DFT results

Crystal & Space group & experimental value & Method & Result \\
\hline
V7Nb10Ge3 & No. 12 & - & r2SCAN & largest atom-resolved magnetic moment 0.65 μ_B; saturation magnetization 0.00 T; abs((N_↑ − N_↓)/(N_↑ + N_↓)) at EF 0.00 %; energy gain of the FM state over the most stable alternative spin configuration -4.5 meV per magnetic atom \\
Ag4Ti & No. 87 & - & r2SCAN & atomic volume 17.0 A^3/atom \\
MoLuO3 & No. 2 & - & r2SCAN & density ρ 8.93 g/cm³; decomposition energy ΔEd (compound minus competing phases) -13 meV atom⁻¹; cohesion energy 6.61 eV/atom \\
SnSc2Sb2S8 & No. 12 & - & HSE06+D3 & theoretical Eg^dir 1.39 eV; theoretical band gap including spin-orbit coupling 1.36 eV; density ρ 3.74 g/cm³; decomposition energy ΔEd (compound minus competing phases) 67 meV atom⁻¹ \\
SnMgTl2Te4 & No. 121 & - & r2SCAN+rVV10 & density ρ 6.73 g/cm³; decomposition energy ΔEd (compound minus competing phases) -11 meV atom⁻¹; cohesion energy 2.98 eV/atom \\
Ca2ZrO3 & P63/mmc & - & r2SCAN+rVV10 & net magnetic moment μ 0.00 μB per atom \\
BeSi2O5 & No. 12 & - & r2SCAN+rVV10 & atomic volume 12.4 A^3/atom \\
RuAuF7 & No. 11 & - & HSE06+D3 & atomic volume 16.0 A^3/atom \\
OsRu3Ti3Sb2 & No. 160 & - & r2SCAN & formation energy -0.64 eV/atom \\
PtRhCo6 & No. 123 & - & PBEsol+DMFT at 600 K with a fixed double counting & magnetic-ion share of the DMFT DOS at the gap edge where that share is smaller (0 if gapless or if a wide band sets the gap) 0.00 % \\
Mn20Li7O40 & No. 1 & - & r2SCAN+U & theoretical Eg^dir 0.42 eV \\
MoN9 & No. 87 & - & r2SCAN & shear modulus G 11 GPa; Young's modulus (Y) 27 GPa \\
RbAgSnBi2 & I-4m2 & - & r2SCAN & formation energy -0.15 eV/atom \\
LaHg2 & P6/mmm & - & the RPA on formation and cohesion (on r2SCAN's orbitals) & ΔEf^RPA -0.54 eV/atom \\
TeO2 & Pnma & TeO2 (P41212): cohesive energy = 3.57 eV per atom (heats of formation); TeO2 (paratellurite, P41212): density = 5.99 g/cm³ (298 K) & r2SCAN+rVV10 & density ρ 6.24 g/cm³; decomposition energy ΔEd (compound minus competing phases) 69 meV atom⁻¹; cohesion energy 3.79 eV/atom \\
Mg2SnS4 & I-42d & - & r2SCAN+rVV10 & atomic volume 21.3 A^3/atom \\